PBEsol run on MgTiPtIr [F-43m] finished: mean atomic volume = 15 A^3/atom